Calculations on an O atom (bonded to 1 In and 2 Ga; 3.57 Å from the defect) at interstitial H (charge -1; as a hydroxyl; nearest metals Zn at 2.4 Å, Ga at 2.5 Å, Ga at 2.5 Å, In at 2.7 Å and Zn at 3.2 Å) in a-InGaZnO4 with HSE06 on r²SCAN geometries (remark: such values missed their lab check; a learned potential made the glass; metals trap two of the electrons, and in HSE06 such forms are almost never as stable as charge +1; includes a lasting rearrangement of the glass) yield a quadrupole coupling C_Q of ¹⁷O of 4.26 MHz.

Calculations on an O atom (bonded to 2 Ga and 1 Zn at 1.85 to 2.10 Å) in amorphous Ga-Zn-O with Ga:Zn = 1:1 (sample 2, generated by quenching, no defect introduced) with HSE06 on r²SCAN geometries (remark: such values missed their lab check; a learned potential made the glass) yield a quadrupole coupling C_Q of ¹⁷O of 5.55 MHz.

With r2SCAN, we obtain for an O atom (bonded to 1 In and 2 Ga; 3.73 Å from the defect) at an O vacancy holding one H (charge -1; as H on metal; the missing O was bonded to 2 In and 2 Ga; nearest metals In at 1.5 Å, Zn at 1.7 Å, In at 2.3 Å, Ga at 2.8 Å and Ga at 3.7 Å) in amorphous mixed oxide of indium, gallium and zinc in the atomic proportions 4:2:3 (remark: such values missed their lab check; a learned potential made the glass; metals trap two of the electrons, and in HSE06 such forms are almost never as stable as charge +1; the sign means little, as η is near 1) a quadrupole coupling C_Q of ¹⁷O of 3.19 MHz and a field-gradient asymmetry η of 0.90.

With LAK on r²SCAN geometries, we obtain for an O atom (bonded to 1 In and 2 Ga; 3.88 Å from the defect) at interstitial H (charge +1; as a hydroxyl; nearest metals Ga at 2.4 Å, In at 2.7 Å, Ga at 3.0 Å, Ga at 3.0 Å and In at 3.1 Å) in amorphous In-Ga-O with In:Ga = 1:1 (remark: such values missed their lab check; a learned potential made the glass) a quadrupole coupling C_Q of ¹⁷O of 4.77 MHz.